First-principles data

DFT-r2SCAN run on Ga3AlB3N7 in R3m, at 12 GPa finished: unit-cell parameter a = 2.877 angstrom, length of lattice vector c = 49.93 angstrom, calculated density = 5.103 g/cm^3, mean nearest-neighbour (NN) spacing = 1.664 angstrom, minimum distance from Al to its nearest neighbors = 1.806 angstrom, distance from aluminum to the furthest atom in its first coordination sphere = 1.809 angstrom
DFT-r2SCAN run on La3YS6 in P3m1 finished: unit-cell parameter a = 4.585 angstrom, length of lattice vector c = 14.31 angstrom, calculated density = 4.448 g/cm^3, mean nearest-neighbour (NN) spacing = 2.837 angstrom
DFT-PBEsol run on Ge2BiSbSe5 in Cm finished: unit-cell parameter a = 12.67 angstrom, cell parameter along the b axis = 5.685 angstrom, length of lattice vector c = 8.952 angstrom, calculated density = 6.216 g/cm^3, mean nearest-neighbour (NN) spacing = 2.663 angstrom, angle between the a and c axes of the conventional cell = 133.8 degrees
DFT-HSE06 run on HfSi2C3 in P3m1 finished: unit-cell parameter a = 3.218 angstrom, length of lattice vector c = 8.104 angstrom, calculated density = 6.184 g/cm^3, mean nearest-neighbour (NN) spacing = 1.930 angstrom
DFT-HSE06 run on CaLaAsS in R3m finished: unit-cell parameter a = 4.262 angstrom, length of lattice vector c = 20.47 angstrom, calculated density = 4.424 g/cm^3, mean nearest-neighbour (NN) spacing = 2.982 angstrom, average distance from As to its 6 nearest neighbors = 2.982 angstrom
r²SCAN+rVV10 run on MoBr6 in R-3, at 4 GPa finished: unit-cell parameter a = 6.037 angstrom, length of lattice vector c = 16.60 angstrom, calculated density = 5.471 g/cm^3, mean nearest-neighbour (NN) spacing = 2.444 angstrom, minimum distance from Mo to its nearest neighbors = 2.444 angstrom, distance from molybdenum to the furthest atom in its first coordination sphere = 2.444 angstrom
DFT-r2SCAN run on magnesium selenide in P42/mnm finished: unit-cell parameter a = 7.164 angstrom, length of lattice vector c = 4.271 angstrom, calculated density = 3.129 g/cm^3, mean nearest-neighbour (NN) spacing = 2.555 angstrom, average distance from Mg to its 4 nearest neighbors = 2.574 angstrom [measured: MgSe (cubic): density = 4.2 g/cm³]
DFT-r2SCAN run on MgZn2P2 in P-3m1 finished: unit-cell parameter a = 3.920 angstrom, length of lattice vector c = 6.488 angstrom, calculated density = 4.174 g/cm^3, mean nearest-neighbour (NN) spacing = 2.473 angstrom
DFT-HSE06 run on LiRhF4 in Cmmm, uniaxial strain ε = -1.2% along [010] finished: unit-cell parameter a = 6.461 angstrom, cell parameter along the b axis = 6.959 angstrom, length of lattice vector c = 3.045 angstrom, calculated density = 4.508 g/cm^3, mean nearest-neighbour (NN) spacing = 1.971 angstrom, minimum distance from F to its nearest neighbors = 1.954 angstrom
DFT-r2SCAN run on HgP2 in Pna21, -1.5% uniaxial strain along [001] finished: unit-cell parameter a = 9.906 angstrom, cell parameter along the b axis = 5.475 angstrom, length of lattice vector c = 5.075 angstrom, calculated density = 6.336 g/cm^3, mean nearest-neighbour (NN) spacing = 2.284 angstrom, minimum distance from P to its nearest neighbors = 2.173 angstrom
DFT-r2SCAN run on RuRhAu2 in I-4m2 finished: unit-cell parameter a = 3.951 angstrom, length of lattice vector c = 7.907 angstrom, calculated density = 16.09 g/cm^3, mean nearest-neighbour (NN) spacing = 2.794 angstrom
r²SCAN+D3(BJ) run on MgVI4 in R-3m finished: unit-cell parameter a = 4.116 angstrom, length of lattice vector c = 40.94 angstrom, calculated density = 4.834 g/cm^3, mean nearest-neighbour (NN) spacing = 2.882 angstrom, minimum distance from Mg to its nearest neighbors = 2.910 angstrom, distance from magnesium to the furthest atom in its first coordination sphere = 2.910 angstrom
DFT-r2SCAN run on PdCu3 in I4/mmm finished: unit-cell parameter a = 3.710 angstrom, length of lattice vector c = 7.202 angstrom, calculated density = 9.953 g/cm^3, mean nearest-neighbour (NN) spacing = 2.585 angstrom
DFT-r2SCAN run on BiSbO3 in Pna21, uniaxial strain ε = +1.5% along [100] finished: unit-cell parameter a = 5.625 angstrom, cell parameter along the b axis = 12.65 angstrom, length of lattice vector c = 5.015 angstrom, calculated density = 7.049 g/cm^3, mean nearest-neighbour (NN) spacing = 2.018 angstrom, minimum distance from Sb to its nearest neighbors = 1.964 angstrom
DFT-r2SCAN run on MgCdZn2Te4 in Amm2 finished: unit-cell parameter a = 4.448 angstrom, cell parameter along the b axis = 8.883 angstrom, length of lattice vector c = 12.74 angstrom, calculated density = 5.132 g/cm^3, mean nearest-neighbour (NN) spacing = 2.702 angstrom
DFT-r2SCAN run on Na2LiRhH6 in Fm-3m finished: unit-cell parameter a = 7.203 angstrom, calculated density = 2.877 g/cm^3, mean nearest-neighbour (NN) spacing = 1.863 angstrom, average distance from Na to its 12 nearest neighbors = 2.551 angstrom